{"compound": "monoclinic FeCo₂", "space_group": "C2/m", "system": "(001) facet, 4.0 Å thick", "method": "HISS", "net spin moment [μB per atom]": 2.32}
{"compound": "tetragonal ordered Hg₀.₂Zn₀.₈S", "space_group": "I-4", "system": "neutral missing S atom (next to 1 Hg and 3 Zn), 30-atom host supercell", "method": "r2SCAN+D4", "calculated maximum gap around the Fermi energy [eV]": 2.450, "calculated ε(lowest unoccupied) − ε(highest occupied) [eV]": 2.450}
{"compound": "rhombohedral BaCoF₆", "space_group": "R-3m", "system": "(11-20) facet, 10.9 Å thick", "method": "r2SCAN+rVV10", "ionisation energy [eV]": 8.68}
{"compound": "orthorhombic CaPdIn₄", "space_group": "Cmcm", "method": "r²SCAN", "DOS near E_F (about ±0.4 eV) [states/eV per atom]": 0.342}
{"compound": "monoclinic TiVPtSe₆", "space_group": "Cm", "system": "isolated sheet, 2-layer slab", "method": "rVV10", "mean nearest-neighbour distance [Å]": 2.504, "thickness excluding van der Waals radii [Å]": 9.333, "average spacing between neighboring layers [Å]": 6.062}
{"compound": "hexagonal Zn₄Al₃", "space_group": "P6₃/m", "system": "(0001) facet, 11.5 Å thick", "method": "SevenNet-l3i5 (machine-learned potential)", "surface formation energy [J/m^2]": 0.48}
{"compound": "orthorhombic ordered Ta₀.₁₂₅Nb₀.₈₇₅P", "space_group": "Cmm2", "method": "r²SCAN", "DOS near E_F (about ±0.4 eV) [states/eV per atom]": 0.225}
{"compound": "tetragonal Rh₈Pt", "space_group": "I4/mmm", "system": "(110) facet, 11.4 Å thick", "method": "TM", "DOS near E_F (about ±0.2 eV) [states/eV per atom]": 1.508}
{"compound": "tetragonal WPd₂Ag", "space_group": "P4/mmm", "system": "(110) facet, 7.9 Å thick", "method": "r2SCAN+D3(BJ)-ATM", "DOS near E_F (about ±0.2 eV) [states/eV per atom]": 0.540}
{"compound": "trigonal Fe₅Sn", "space_group": "P-3m1", "method": "PET-OMat-S (machine-learned potential)", "single-crystal elastic constant C44 [GPa]": 52.93, "Poisson's ratio (Voigt–Reuss–Hill average)": 0.316, "aggregate compressional wave velocity V_P [km/s]": 4.744, "transverse acoustic velocity v_T in polycrystalline form [km/s]": 2.462, "Debye temperature from elastic constants [K]": 348.6}
{"compound": "rhombohedral BaSrMn₂F₁₂", "space_group": "R-3m", "method": "SOGGA11", "remark": "doubtful: it includes the strain energy of another functional's geometry", "formation energy [eV atom⁻¹]": -2.69}
{"compound": "La2Ir4NiGe3", "space_group": "P-4m2", "system": "Au substituting for Ir (site 1 of 3), 1 in 12", "method": "HSE06", "DOS near E_F (about ±0.4 eV) [states/eV per atom]": 0.476}